DFT results

C3Ir2NPt2Sr4 [No. 69] by HSE06 (remark: without LO-TO splitting) → top zone-centre optical mode 922 cm⁻¹
HfPd2Pt [No. 123] by r2SCAN → mean density of states in a window of roughly ±0.4 eV centred on EF 0.312 states/eV per atom, Γ-point frequency of the computational cell's topmost phonon branch 218.0 cm⁻¹, energy relative to the composition-weighted average of HfPd3 and HfPt3 in their Pm-3m forms -24.84 meV per atom
Cd2S4Se3Zn5 [No. 160] by PBEsol → volume per atom 22.0 Å³ per atom
LaSi2Zn2 [No. 123] by HSE06 → bulk modulus K 85 GPa
Nb4Rh [No. 87] by PET-OMat-S (machine-learned potential) (remark: without LO-TO splitting) → top zone-centre optical mode 248 cm⁻¹
Ca2MnO6Se [No. 87] by r2SCAN (remark: not the ground state) → ΔEf -2.08 eV/atom
S3Se4Sn7 [No. 160] by PET-OMAD-S (machine-learned potential) (remark: without LO-TO splitting) → top zone-centre optical mode 207 cm⁻¹
orthorhombic copper germanium selenide [No. 44], biaxially strained by -0.5% in the (001) plane by r2SCAN → lattice constant a 3.967 angstrom, b-axis lattice constant 11.67 angstrom, c lattice constant 5.572 angstrom, density 5.623 g/cm3, mean nearest-neighbor separation 2.383 angstrom, minimum first-shell distance around Ge 2.372 angstrom [experiment: Cu2GeSe3 (Imm2): a = 5.55 Å (on the paper's own axes); unstrained Cu2GeSe3 (Imm2): density 5.57 g/cm³]
Bi2CaO6Zr [No. 146], at a pressure of 6 GPa by HSE06+BSE → index of refraction n at a wavelength of 589 nm accounting for electron-hole attraction 2.600
CMn2Sb [No. 194], in the unit cell of Nb2CSb by SevenNet-0 (machine-learned potential) (remark: without LO-TO splitting) → top zone-centre optical mode 325 cm⁻¹
H6SnSr [No. 225] by SevenNet-0 (machine-learned potential) → volume per atom 18.1 Å³ per atom
PdW8 [No. 139] by PET-MAD-S 1.6 (machine-learned potential) → bulk modulus K 250 GPa